At the rev-vdW-DF2//r2SCAN+rVV10 level, the reaction HfCl4 → HfCl3* + Cl* at a full inhibitor layer of phenol (bound by phenol → C6H5O* + ½ H2; 4.7 per nm²), less one molecule per cell, on clean Cu(111) (1.48 nm² cell) (remark: not checked against measurements; from a constrained structure, not a true saddle; the inhibitors move aside, over an unknown barrier) shows an energy of the transition state with respect to the separated reactants of 0.12 eV, an activation barrier from the adsorbed state of 0.56 eV and a change in transition-state energy on inhibition, inhibited minus uninhibited, most favourable site on each surface of 0.76 eV.
According to r2SCAN+rVV10, the reaction Mo(cht)(CO)3 → C10H7MoO3* + H* (by C-H scission, on the surface's metal atoms; Mo(cht)(CO)3 = tricarbonyl(cycloheptatriene)molybdenum) at a full inhibitor layer of 3-hexyne (bound by hexyne → C6H9* + ½ H2; 2.8 per nm²), less one molecule per cell, on bare (100) face of TiN (1.78 nm² cell) (remark: not checked against measurements; from a constrained structure, not a true saddle; other bonds change too) has an energy of the transition state with respect to the separated reactants of 0.26 eV and a change in transition-state energy on inhibition, inhibited minus uninhibited, most favourable site on each surface of 0.97 eV.
According to optB88-vdW//r2SCAN+rVV10, the reaction HfCp2Me2 → C12H15Hf* + H* (by C-H scission; HfCp2Me2 = bis(cyclopentadienyl)dimethylhafnium) at a full inhibitor layer of 3-hexyne (bound by hexyne → C6H9* + ½ H2; 3.2 per nm²) on bare Ru(0001) (1.57 nm² cell) (remark: not checked against measurements; the inhibitors move aside, over an unknown barrier) has an energy of the transition state with respect to the separated reactants of 2.14 eV, an activation barrier from the adsorbed state of 2.96 eV, a change in transition-state energy on inhibition, inhibited minus uninhibited, most favourable site on each surface of 3.11 eV and a ΔE, separated reactants → adsorbed products of 1.27 eV.
According to optB88-vdW//r2SCAN+rVV10, the reaction HfCl4 → HfCl3* + Cl* at a full inhibitor layer of (dimethylamino)dimethyl(3,3,3-trifluoropropyl)silane (bound by SiMe2(C2H4CF3)(NMe2) → SiC6H13NF3* + CH3*; 1.3 per nm²) on clean W(110) (1.48 nm² cell) (remark: not checked against measurements; the inhibitors move aside, over an unknown barrier) has an energy of the transition state with respect to the separated reactants of -1.46 eV, an activation barrier from the adsorbed state of 0.16 eV, a change in transition-state energy on inhibition, inhibited minus uninhibited, most favourable site on each surface of 0.98 eV and a ΔE, separated reactants → adsorbed products of -1.59 eV.
At the ωB97M-V//r2SCAN+rVV10 level, the reaction [C6H5N]H* + Hf(NMe2)4 → [C6H5N]Hf(NMe2)3* + HNMe2 (Hf(NMe2)4 = tetrakis(dimethylamido)hafnium) at a full inhibitor layer of aniline (bound by aniline → C6H6N* + H*; 1.7 per nm²), less one molecule per cell, on adsorbate-free amorphous HfO₂ (1.19 nm² cell) (remark: not checked against measurements; one patch of a glass that a learned potential made; the reference layer relaxed to a lower form) shows an energy of the transition state with respect to the separated reactants of -2.07 eV, an activation barrier from the adsorbed state of 1.40 eV, a ΔE, separated reactants → adsorbed products of -3.10 eV and an E(separated products) − E(separated reactants) of -2.21 eV.
At the ωB97M-V//r2SCAN+rVV10 level, the reaction O-[C6H15Si]* + HfCl4 → O-HfCl3* + [C6H15Si]Cl at a full inhibitor layer of (tert-butyl)(dimethylamino)dimethylsilane (bound by SiMe2(tBu)(NMe2) + H* → SiC6H15* + C2H7N; 2.1 per nm²) on amorphous SiO₂ film surface with an areal OH density of 4.1/nm² (1.45 nm² cell) (remark: not checked against measurements; one patch of a glass that a learned potential made; the slab has a lower form) shows an energy of the transition state with respect to the separated reactants of 1.30 eV, an activation barrier from the adsorbed state of 2.25 eV, a ΔE, separated reactants → adsorbed products of -0.43 eV and an E(separated products) − E(separated reactants) of -0.09 eV.